r2SCAN gives Cd₅STe₄ [Cm, monoclinic] a hole effective mass (harmonic mean over directions) of 0.224 m0.